Simulation summary

When atomic O adsorbed on Rh(211) precovered with 5.6 O per nm² (1.78 nm² cell) is calculated with rev-vdW-DF2 (remark: the layer rearranges into a higher form than its reference, and a lower one may exist), the net charge of the adsorbed species by Bader analysis is -0.75 e, the change in work function due to adsorption is 0.04 eV and the ω_max of the adsorbate (harmonic) is 480 cm-1.